First-principles data

formula & space group & theory & remark & result \\
\hline
Sc$_{3}$ZrCu$_{2}$ & P4/mmm, tetragonal & r2SCAN & - & principal EFG component V$_{zz}$ at the Zr site 0.81 ×10²¹ V/m²; Zr-site field-gradient asymmetry parameter 0.00; magnitude of the Zr quadrupole coupling constant 3.45 MHz; highest NQR transition frequency for Zr 1.04 MHz; principal EFG component V$_{zz}$ at the Cu site -0.55 ×10²¹ V/m²; Cu-site field-gradient asymmetry parameter 0.00 \\
FeZn13 & C2/m & r2SCAN & - & mean Bader effective charge Q$_{B}$ of Fe -0.12 e; mean Bader effective charge Q$_{B}$ of Zn 0.01 e \\
PtGaTaO$_{6}$ & P4$_{2}$nm, tetragonal & r2SCAN & - & B$_{0}$ 243 GPa \\
LaZnSi & P6$_{3}$/mmc, hexagonal & r2SCAN & - & shear modulus 62.3 GPa; modulus of elasticity 149 GPa; Poisson's ratio 0.19; ρ 5.71 g/cm³; bulk modulus 80.5 GPa; A$_{U}$ 0.10 \\
RuIrZn6 & Pmm2 & r2SCAN & - & electron occupation of the 4d subshell per ruthenium atom 8.1; occupied Ru 4d band center relative to the Fermi level -1.98 eV; electron occupation of the 5d subshell per iridium atom 8.6; occupied Ir 5d band center relative to the Fermi level -2.76 eV; electron occupation of the 3d subshell per zinc atom 10; occupied Zn 3d band center relative to the Fermi level -7.58 eV \\
FeV$_{3}$O$_{8}$ & C2, monoclinic & r²SCAN+U & - & effective valence band density of states (300 K) 1.9e+19 cm^-3; splitting between the top valence band and the next same-spin band 0.32 eV; magnitude of the VBM offset between spin channels 2.63 eV \\
Sr3B2N4 & P212121 & r²SCAN shifted to the HSE06 gap & - & direct absorption onset at α = 1 μm⁻¹ 4.48 eV; calculated energy difference ΔE (absorption onset minus band gap) 0.55 eV; direct absorption onset at α = 10 μm⁻¹ 4.75 eV; direct contribution to the absorption coefficient at 589 nm 0.00 per μm; ideal solar conversion efficiency of a 0.5 micron thick PV cell without phonon-assisted absorption 0.0 % \\
TaPd9In2 & P4/mmm & r2SCAN & - & avg. Bader vol. (Ta) 12.8 Å3; avg. Bader vol. (Pd) 16.2 Å3; avg. Bader vol. (In) 14.8 Å3 \\
LaNi$_{2}$RuGa$_{4}$ & R$\bar{3}$m, rhombohedral & r2SCAN & - & magnitude of the Ni quadrupole coupling constant 3.72 MHz; highest NQR transition frequency for Ni 1.86 MHz; principal EFG component V$_{zz}$ at the Ru site -1.67 ×10²¹ V/m²; Ru-site field-gradient asymmetry parameter 0.00; magnitude of the Ru quadrupole coupling constant 18.5 MHz; highest NQR transition frequency for Ru 5.56 MHz \\
PdTi$_{3}$Se$_{6}$ & R$\bar{3}$, rhombohedral & r2SCAN & - & free-carrier plasma frequency 1.92 eV; rms Fermi velocity ⟨v_F²⟩^(1/2) 3.11 ×10⁵ m/s; interconnect figure of merit ρλ 44.3 ×10⁻¹⁶ Ω m²; minimum unscreened plasma frequency 1.89 eV; ω$_{p}$,max 1.94 eV; ρλ along the most favorable axis 41.4 ×10⁻¹⁶ Ω m² \\
Fe$_{2}$V$_{2}$O$_{7}$ & C2/m, monoclinic & r²SCAN+U shifted to the HSE06 gap & - & calculated energy difference ΔE (absorption onset minus band gap) 0.16 eV; direct absorption onset at α = 10 μm⁻¹ 2.70 eV; direct contribution to the absorption coefficient at 589 nm 0.60 per μm; ideal solar conversion efficiency of a 0.5 micron thick PV cell without phonon-assisted absorption 24.4 % \\
CeZrTaN3 & P21/m & r2SCAN & - & ε$_{2}$^inter(0.5 eV) 46; ε$_{2}$^inter(0.75 eV) 40; ε$_{2}$^inter(1 eV) 33; ε$_{2}$^inter(1.25 eV) 23; ε$_{2}$^inter(1.5 eV) 19; ε$_{2}$^inter(2 eV) 13 \\
Na$_{3}$Y$_{2}$PaSe$_{6}$ & C2/m, monoclinic & r²SCAN+rVV10 & - & electronic density of states at the Fermi level N(E$_{F}$) 0.41 per eV per atom \\
Ta4CP2 & P-62m & r2SCAN & - & volume-specific absorption cross-section σ$_{abs}$/V of a small sphere in H₂O (400–700 nm) 12 μm²/μm³; volume-specific absorption cross-section σ$_{abs}$/V of a small sphere in H₂O (700–1350 nm) 5.1 μm²/μm³ \\
C$_{7}$H$_{4}$FeN$_{3}$O$_{2}$S$_{2}$ & P$\bar{1}$, triclinic & r²SCAN+rVV10 shifted to the HSE06 gap & - & RI (long-wavelength limit) 2.07; electronic dielectric constant 4.28; refractive index n (λ = 589 nm) 2.19; optical anisotropy Δn in the long-wavelength limit 0.597; birefringence (λ = 589 nm) 0.683; ν$_{d}$ 11 \\
MnHf$_{3}$Te$_{8}$ & R$\bar{3}$m, rhombohedral & r²SCAN+rVV10 & - & principal EFG component V$_{zz}$ at the Mn site -1.65 ×10²¹ V/m²; Mn-site field-gradient asymmetry parameter 0.00; magnitude of the Mn quadrupole coupling constant 13.2 MHz; highest NQR transition frequency for Mn 3.95 MHz; principal EFG component V$_{zz}$ at the Hf site -9.34 ×10²¹ V/m²; Hf-site field-gradient asymmetry parameter 0.38 \\
SrPbBi2TiNb2O12 & I4mm & r²SCAN + SOC & - & hole-band spin splitting 0.00 meV; conduction-band spin splitting Δ$_{c}$ 0.00 meV \\
La$_{8}$GeSb$_{3}$Te$_{4}$ & R$\bar{3}$m, rhombohedral & r²SCAN+rVV10 & - & ε$_{2}$^inter(0.5 eV) 1.8; ε$_{2}$^inter(0.75 eV) 0.88; ε$_{2}$^inter(1 eV) 0.57; ε$_{2}$^inter(1.25 eV) 1.4; ε$_{2}$^inter(1.5 eV) 4.6; ε$_{2}$^inter(2 eV) 5.6 \\
Na$_{2}$U$_{2}$HfS$_{6}$ & C2/m, monoclinic & r2SCAN & - & unsigned on-site spin magnetic moment (U, w/ SOC) 2.31 μB; unsigned on-site spin magnetic moment (Hf, w/ SOC) 0.15 μB; total m$_{s}$ (with SOC) 5.77 μB per formula unit \\
Hf3PdPt2In2Al & Amm2 & r2SCAN & - & R at λ = 450 nm 54 %; R at λ = 550 nm 55 %; R at λ = 633 nm 54 %; R at λ = 650 nm 53 % \\
SrB$_{4}$O$_{6}$F$_{2}$ & P$\bar{1}$, triclinic & r2SCAN & - & average electron effective mass 0.65 m_e \\
Na$_{4}$WO$_{2}$N$_{2}$ & P$\bar{1}$, triclinic & r2SCAN & - & mean Bader effective charge Q$_{B}$ of Na 0.86 e; mean Bader effective charge Q$_{B}$ of W 2.49 e; mean Bader effective charge Q$_{B}$ of O -1.34 e; mean Bader effective charge Q$_{B}$ of N -1.62 e \\
Y4V2Zn3C3 & C2/c & r2SCAN & - & occupied C 2p band center relative to the Fermi level -2.86 eV \\
BiCu$_{2}$S$_{3}$ & Fdd2, orthorhombic & r2SCAN & metallic, and in good metals electrons carry most of the heat & Pugh ratio (K/G) 4.62; longitudinal sound velocity v$_{L}$ 3.57 km s⁻¹; transverse elastic wave velocity v$_{t}$ 1.46 km s⁻¹; Debye velocity 1.65 km s⁻¹; T$_{Debye}$ 179 K; minimum lattice contribution to the thermal conductivity 0.48 W/m·K \\
ScRuSn$_{2}$ & I4/mmm, tetragonal & r2SCAN & - & mean Bader effective charge Q$_{B}$ of Sc 1.53 e; mean Bader effective charge Q$_{B}$ of Ru -1.05 e; mean Bader effective charge Q$_{B}$ of Sn -0.24 e \\
Cd$_{3}$(AsO$_{4}$)$_{2}$ & P$\bar{1}$, triclinic & r2SCAN & - & As–O nearest-neighbor distance 1.69 Å; Cd–O nearest-neighbor distance 2.17 Å \\
TlAgNpCl6 & P-31c & r²SCAN+U & - & principal EFG component V$_{zz}$ at the Tl site -3.65 ×10²¹ V/m²; Tl-site field-gradient asymmetry parameter 0.00; principal EFG component V$_{zz}$ at the Ag site 0.84 ×10²¹ V/m²; Ag-site field-gradient asymmetry parameter 0.00; principal EFG component V$_{zz}$ at the Cl site -5.30 ×10²¹ V/m²; Cl-site field-gradient asymmetry parameter 0.59 \\
HfNi$_{5}$P & P4/mmm, tetragonal & r2SCAN & - & calculated electronic band gap 0.0 eV \\
KAu(SeO$_{4}$)$_{2}$ & C2/m, monoclinic & r2SCAN & - & DOS effective mass m$_{d}$* of the conduction band 6.2 m_e; effective DOS N$_{c}$ (T = 300 K) 3.9e+20 cm^-3; energy of the next conduction band above the lowest one 3.06 eV; hole effective mass m$_{h}$* 5.1 m_e; valence band DOS mass 12 m_e; effective valence band density of states (300 K) 1e+21 cm^-3 \\
Y5AgTe4 & I4/m & r²SCAN+rVV10 & - & hyperbolic window width 0.00 eV; mean imaginary dielectric constant ε₂ due to interband transitions at wavelengths of 800 to 2500 nm 26 \\
Sc$_{2}$Mn$_{2}$GeSiC & Cm, monoclinic & r2SCAN & - & electronic density of states at the Fermi level N(E$_{F}$) 0.47 per eV per atom \\
BaAgF$_{6}$ & R$\bar{3}$m, rhombohedral & r2SCAN & - & formation energy -2.2 eV per atom \\